Computed values

[RPBE ΔSCF on r²SCAN+rVV10 geometries] clean Pt(111), surface Pt atom (bonded to 9 Pt, and to O of the adsorbate; level with the adsorbate-free surface's top heavy atom) beside intact adsorbed EtOH, adsorbate coverage of 0.94 per nm²: core-level Pt 4f7/2 binding energy (from the Fermi level, calibrated to one measured line) = 70.92 eV, core-level Pt 4f7/2 binding-energy shift (relative to the substrate's own line) = -0.14 eV